r²SCAN+U predicts that Mg3FeO4 [C2/m] has a magnetic moment per atom of 0.00 μB per atom. r2SCAN gives ZrPt$_8$ [I4/mmm, no. 139] a formation energy from the elements of -0.54 eV atom⁻¹. r2SCAN gives SrBi$_2$O$_6$(10$\bar{1}$1) [P$\bar{3}$1m, no. 162] a surface energy σ of 0.78 J/m². r²SCAN+rVV10 gives ditungsten nitride(10$\bar{1}$0) [P6$_3$/mmc, no. 194] a surface energy σ of 3.43 J/m². phonons at Γ and the response to a field (r²SCAN+rVV10) predicts that Rb$_2$Te$_2$ [P$\bar{6}$2m, no. 189] has a relative permittivity ε$_r$ (static, AMSET input) of 5.8 and an effective polar optical phonon energy of 13 meV. r2SCAN predicts that Ba$_6$Ni$_5$O$_{15}$ [R32, no. 155] (remark: the magnetic order is undecided) has a max. atomic moment of 1.62 Bohr magnetons, a J$_s$ of 0.06 T and a ferromagnetic stabilization energy relative to the lowest competing magnetic order of 0.0 meV per magnetic atom. r²SCAN+U, at 300 K with vibrations gives Na$_4$ZnO$_3$ [Cc, no. 9] a mean atomic volume at T = 300 K including lattice vibrations from r2SCAN with a Hubbard U correction of 14.98 A^3/atom. r2SCAN gives Ta6S [P-1] a magnetic moment per atom of 0.00 μB per atom. r2SCAN predicts that Zr$_5$Bi [R32, no. 155] has a crystallographic density D$_x$ of 7.84 g/cm3, an energy relative to the most stable decomposition products of 88 meV atom⁻¹, a cohesive energy per atom of 5.25 eV atom⁻¹ and a density of states at the Fermi level of 0.90 per eV per atom. r²SCAN+U with the gap of HSE06 gives baddeleyite-type hafnium dioxide a min. wavelength for anomalous dispersion (negative β$_2$) in a waveguide of 501 nm. r2SCAN predicts that Cu2MgSiTe4 [I-42m] (temperature: 300, grain: 20) has a max. principal κ$_L$ (300 K, BTE, r2SCAN) of 6.59 W m-1 K-1, an isotopically pure average lattice thermal conductivity at 300 K (r2SCAN, BTE) of 6.27 W m-1 K-1, a 4-phonon to total scattering rate ratio for heat-carrying modes (phonon BTE, r2SCAN, 300 K) of 16.8 %, a phonon mean-free-path at a normalised accumulated thermal conductivity of 0.5 at 300 K (Peierls–Boltzmann equation, r²SCAN) of 114.8 nm, a lattice contribution to the thermal conductivity along a at 300 K (Boltzmann transport, r2SCAN functional) of 6.59 W m-1 K-1 and a lattice thermal conductivity along the b axis at 300 K (BTE, r2SCAN) of 6.59 W m-1 K-1. r2SCAN gives ZnV$_3$O$_7$ [Pnma, no. 62] a magnetic moment per atom of 0.27 μB per atom. Boltzmann equation in r²SCAN predicts that TaRhSn [F-43m] has an off-diagonal share of the lattice thermal conductivity at 300 K from r2SCAN Boltzmann transport of 0.41 %, a lattice thermal conductivity anisotropy ratio κ$_{max}$/κ$_{min}$ at 300 K (BTE, r2SCAN) of 1.00, a lowest principal lattice thermal conductivity at 300 K from the phonon Boltzmann equation with r2SCAN force constants of 19.14 W m-1 K-1, an average phonon broadening relative to mode frequency at 300 K from the BTE with the r2SCAN functional of 0.56 % and an avg. lattice thermal conductivity (LTC) at 300 K with the r2SCAN meta-GGA of 19.1 W m-1 K-1. r2SCAN gives CaNiF$_6$ [R$\bar{3}$, no. 148] a formation energy from the elements of -2.68 eV atom⁻¹. r²SCAN+U gives Li4Co3Sn3Nb2O16 [Cm] a lowest optical phonon frequency at Γ of 75 1/cm. the bands' velocities (r²SCAN, with PBEsol's spin-orbit correction) gives ZrPdSb [Pnma] a plasma energy ħω_p (r2SCAN) of 2.44 eV.